Q: What does GGA-PBEsol give for HfV2Mo3Si3 (space group Amm2)?
A: The DOS within ~0.4 eV of E$_F$ is 0.690 states/eV per atom and the HfMoSi–VMoSi mixing energy (P$\bar{6}$2m endmembers as reference) is 25.74 meV atom⁻¹.

Q: What does mBEEF give for orthorhombic Nb$_3$Co$_2$RuSi$_3$ (space group Amm2) (remark: doubtful: it includes the strain energy of another functional's geometry)?
A: The NbRuSi–NbCoSi mixing energy (P$\bar{6}$2m endmembers as reference) is -3.097 meV atom⁻¹.